Ag2HgSnS4 in I-42m was studied in PET-MAD-S 1.6 (machine-learned potential), where its shear modulus (Hill average) equals 11.37 GPa, its Young's modulus (Hill average) equals 31.85 GPa, its elastic constant C11 equals 60.10 GPa, its elastic constant C12 equals 49.68 GPa, its elastic constant C13 equals 48.76 GPa and its elastic constant C33 equals 63.80 GPa. Within r2SCAN, SnRhCa in #129 is found to have a lattice constant a of 4.445 Å, a lattice constant c of 7.049 Å, a density of 6.239 g/cm³ and a mean distance to the nearest neighbour of 2.818 Å.